Simulation summary

PET-OMat-S (machine-learned potential) gives a neutral Pt vacancy (V(Pt)) (site 6 of 7) in monoclinic Pt11In5 (space group P2/m, no. 10) (Pt-rich limit, 32-atom supercell) a formation energy of 0.90 eV.

DFT (r2SCAN) predicts that neutral antisite Co on the Cu sublattice (Co(Cu)) in cubic NbCo4Cu (space group F-43m, no. 216) (24-atom supercell, elemental reference states) has a formation energy of -0.08 eV.

DFT-PBEsol predicts that a neutral Cu interstitial in CsBeBr3 (space group R3m) (35-atom cell, from the pure elements) has a formation energy of 2.62 eV.

r²SCAN+D3(BJ)-ATM gives neutral antisite Mg on the Ca sublattice (Mg(Ca)) in orthorhombic CaMgCu (space group Pbcm, no. 57) (24-atom supercell, elemental reference states) a formation energy of 0.51 eV.

DFT (r2SCAN) gives a neutral vanadium vacancy (Vac(V)) (4-fold site) in triclinic MgV4O10 (space group P-1, no. 2) (30-atom supercell, elemental reference states) a formation energy of 9.66 eV.

DFT (r2SCAN) gives a neutral O vacancy in MnO (space group R-3m) (under -3.6% of biaxial strain in the (0001) plane, 28-atom cell, O-rich) (remark: doubtful: it includes the strain energy of another functional's geometry) a formation energy of 4.70 eV.

DFT-PBEsol predicts that a neutral Sc vacancy (V(Sc)) (site 2 of 2) in monoclinic Sc3In3Ga2N8 (space group P2/m, no. 10) (32-atom supercell, elemental reference states) (remark: doubtful) has a formation energy of 7.82 eV.

optB88-vdW predicts that a neutral Sr vacancy (site 2 of 2) in SrBiO3 (space group R3) (30-atom cell, from the pure elements) (remark: doubtful: it includes the strain energy of another functional's geometry) has a formation energy of 8.29 eV.

hybrid DFT (HSE06) predicts that a neutral Sn vacancy (V(Sn)) (next to 1 Ge and 3 Sn) in rhombohedral Sn3Ge3Si2 (space group R3m, no. 160) (32-atom supercell, elemental reference states) (remark: doubtful: it includes the strain energy of another functional's geometry) has a formation energy of 0.74 eV.

DFT-PBEsol predicts that neutral antisite Se on the P sublattice (Se(P)) in rhombohedral La8P3Se5 (space group R-3m, no. 166) (32-atom supercell, elemental reference states) has a formation energy of -0.69 eV.

DFT (r2SCAN) gives a neutral S-on-Se antisite (site 1 of 3) in Ge2SSe (space group P3m1) (48-atom cell, from the pure elements) (remark: doubtful: it includes the strain energy of another functional's geometry) a formation energy of -0.12 eV.

hybrid DFT (HSE06) gives a neutral Ge vacancy (V(Ge)) in orthorhombic Ca3Ga2Ge2 (space group Immm, no. 71) (35-atom supercell, elemental reference states) (remark: doubtful: it includes the strain energy of another functional's geometry) a formation energy of 2.35 eV.

DFT (r2SCAN) gives a neutral Pd vacancy (6-fold site) in MgZrPd (space group P31m) (27-atom cell, from the pure elements) a formation energy of 1.33 eV.

r²SCAN+D3(BJ)-ATM predicts that a neutral Hg vacancy (site 1 of 5) in MgHg5SeTe5 (space group P1) (36-atom cell, from the pure elements) has a formation energy of 1.68 eV.

DFT-PBEsol predicts that a neutral Ag vacancy (V(Ag)) (site 4 of 7) in orthorhombic PtPdAg14 (space group Amm2, no. 38) (32-atom supercell, elemental reference states) has a formation energy of 0.89 eV.

SCAN+rVV10 gives a neutral Hf vacancy (V(Hf)) in cubic ScHf3N4 (space group Pm-3m, no. 221) (32-atom supercell, elemental reference states) (remark: doubtful: it includes the strain energy of another functional's geometry) a formation energy of 2.82 eV.

r²SCAN+SOC gives a neutral Ta vacancy (V(Ta)) (next to 7 Al, 5 Ni and 2 Ta) in monoclinic Ta2NbNi3Al6 (space group Cm, no. 8) (36-atom supercell, elemental reference states) (remark: doubtful: it includes the strain energy of another functional's geometry) a formation energy of 1.60 eV.

PET-OMat-S (machine-learned potential) predicts that neutral antisite In on the As sublattice (In(As)) (next to 4 Ga) in orthorhombic InGaAs2 (space group Pmm2, no. 25) (24-atom supercell, elemental reference states) has a formation energy of 1.92 eV.

WC predicts that a neutral Mg vacancy (V(Mg)) in cubic MgAgP (space group F-43m, no. 216) (24-atom supercell, elemental reference states) (remark: doubtful: it includes the strain energy of another functional's geometry) has a formation energy of 2.01 eV.

hybrid DFT (HSE06) predicts that a neutral Zr vacancy (V(Zr)) (14-fold site) in trigonal Zr6IrTe2 (space group P31m, no. 157) (27-atom supercell, elemental reference states) (remark: doubtful: it includes the strain energy of another functional's geometry) has a formation energy of 2.94 eV.

DFT-PBEsol predicts that a neutral S vacancy (V(S)) (site 4 of 4) in monoclinic CdZn7S6Te2 (space group Cm, no. 8) (32-atom supercell, elemental reference states) has a formation energy of 3.78 eV.

DFT (r2SCAN) predicts that neutral antisite In on the Ru sublattice (In(Ru)) in tetragonal LaRuIn5 (space group P4/mmm, no. 123) (28-atom supercell, elemental reference states) has a formation energy of 1.02 eV.

DFT (r2SCAN) gives a neutral H interstitial (H(i)) in rock-salt LaSb (space group Fm-3m, no. 225) (Sb-rich limit, 32-atom supercell) a formation energy of 0.88 eV.

optB88-vdW gives a neutral N vacancy (V(N)) (next to 2 Al, 1 In and 3 Sc) in monoclinic Sc4InAlN6 (space group Pm, no. 6) (24-atom supercell, elemental reference states) (remark: doubtful: it includes the strain energy of another functional's geometry) a formation energy of 3.68 eV.

r²SCAN+rVV10 gives a neutral Cr vacancy (V(Cr)) in tetragonal Zr2Ti2CrN5 (space group I4/mmm, no. 139) (50-atom supercell, elemental reference states) a formation energy of -0.07 eV.

r²SCAN+rVV10+SOC gives a neutral Zr-on-Mg antisite in Mg4Zr5 (space group I4/mmm) (27-atom cell, Zr-rich) (remark: doubtful: it includes the strain energy of another functional's geometry) a formation energy of 0.10 eV.

rSCAN predicts that a neutral Sn vacancy (V(Sn)) (site 2 of 4) in trigonal Sn4Ge11Si (space group P3m1, no. 156) (48-atom supercell, elemental reference states) (remark: doubtful: it includes the strain energy of another functional's geometry) has a formation energy of -0.26 eV.

optPBE-vdW predicts that a neutral C vacancy (V(C)) in monoclinic Na2CS3 (space group C2/c, no. 15) (36-atom supercell, elemental reference states) (remark: doubtful: it includes the strain energy of another functional's geometry) has a formation energy of 0.01 eV.

DFT-PBEsol gives neutral antisite Si on the Ge sublattice (Si(Ge)) (site 1 of 7) in monoclinic SnGe7Si4 (space group Pm, no. 6) (24-atom supercell, elemental reference states) a formation energy of 0.06 eV.

hybrid DFT (HSE06) predicts that a neutral Ge vacancy in SrNiGe2 (space group R-3m) (32-atom cell, from the pure elements) (remark: doubtful: it includes the strain energy of another functional's geometry) has a formation energy of 1.56 eV.

SOGGA gives a neutral O vacancy in FeOBr (space group P2/c) (24-atom cell, from the pure elements) (remark: doubtful: it includes the strain energy of another functional's geometry) a formation energy of 2.73 eV.

DFT (r2SCAN) predicts that a neutral Mg vacancy (V(Mg)) (site 4 of 4) in monoclinic Mg4CdTe5 (space group Cm, no. 8) (30-atom supercell, elemental reference states) (remark: doubtful: a missing or small moment may come from starting with too little spin, or none) has a formation energy of 4.43 eV.